{"formula": "cubic GaAs(110)/tetragonal InGaP₂(100) [zincblende (110)]", "xc": "HSE", "remark": "not checked against measurements", "barrier height for holes going from the film to the substrate [eV]": 0.37, "barrier height for electrons going from the substrate to the film [eV]": -0.09, "experimental value": "the interface of GaAs with Ga0.5In0.5P: valence band offset 0.3 eV (GaAs's edge is the higher), conduction band offset 0.1 eV (Ga0.5In0.5P's edge is the higher, film, random alloy, type I, approximate, high-pressure photoluminescence)"}
{"formula": "trigonal CaMg₂N₂(0001)/rhombohedral KTbS₂(0001) stack", "xc": "r2SCAN+rVV10", "work of separation per unit area [J m-2]": 0.16, "shortest distance across the interface [Å]": 2.93, "interface dipole (ID) [eV]": 0.78}
{"formula": "tetragonal LaOF(001)/cubic Cu(100) stack", "xc": "r2SCAN+rVV10", "remark": "this method missed its lab check", "cross-plane DC dielectric constant of the film": 10.7}
{"formula": "amorphous SiO₂/largely crystalline HfO₂ with an oxide layer whose cations are 50% B and 50% Mo", "xc": "r2SCAN with HSE06's opening", "remark": "a learned potential made the glass", "calculated slab band-gap energy [eV]": 3.243}
{"formula": "interface between In₃Pt and amorphous HfO₂", "xc": "r²SCAN", "remark": "a learned potential made the glass; this method failed a lab check: effective work function on HfO₂", "effective work function [eV]": 4.033}
{"formula": "interface between largely disordered Lu₃Pt and amorphous HfSiO₄, interfacial oxygen 4.5 nm⁻²", "xc": "r²SCAN", "remark": "a learned potential made the glass; this method failed its lab check", "effective work function [eV]": 3.518}
{"formula": "tetragonal KN₃(100)/tetragonal TlInTe₂(110) stack", "xc": "r2SCAN+rVV10", "work of separation per unit area [J m-2]": 0.25, "shortest distance across the interface [Å]": 2.99, "interface dipole (ID) [eV]": -0.25}
{"formula": "P-3m1 CaCd2P2(0001) on C2/c SrSiO3(10-1)", "xc": "r2SCAN+rVV10", "work of separation per unit area [J m-2]": 0.51, "shortest distance across the interface [Å]": 2.19, "interface dipole (ID) [eV]": 0.29}
{"formula": "orthorhombic Ta₃N₅(001)/orthorhombic Sr₂Si(001) stack", "xc": "r2SCAN+rVV10", "work of separation per unit area [J m-2]": 1.89, "shortest distance across the interface [Å]": 1.99, "interface dipole (ID) [eV]": 0.41}
{"formula": "GaSb/In₀.₁₂₅Al₀.₈₇₅As₀.₁₂₅Sb₀.₈₇₅ heterostructure grown on GaSb(110)", "xc": "HSE06 + SOC", "barrier height for electrons going from the first layer to the second layer [eV]": 0.402, "barrier height for holes going from the first layer to the second layer [eV]": 0.406, "calculated band gap of the first layer [eV]": 0.593, "calculated band gap of the second layer [eV]": 1.401}
{"formula": "V₂AlC/AlP(110) interface", "xc": "r2SCAN with HSE06 band edges", "remark": "this method failed its lab check", "φ_Bn [eV]": 0.44, "φ_Bp [eV]": 1.82}
{"formula": "trigonal HfS₂(0001)/cubic CdTe(110) stack", "xc": "r2SCAN+rVV10", "work of separation per unit area [J m-2]": 0.19, "shortest distance across the interface [Å]": 3.55, "interface dipole (ID) [eV]": 0.10}